r2SCAN+U gives triclinic Zn2Mn(AsO4)2 (P-1) an average Bader charge of Zn of 1.42 e, an average Bader charge of Mn of 1.58 e, an average Bader charge of As of 2.83 e and an average Bader charge of O of -1.26 e.

DFT-r2SCAN gives monoclinic Na2Si3P3 (C2/m) an average Bader charge of Na of 0.84 e, an average Bader charge of Si of 1.17 e and an average Bader charge of P of -1.74 e.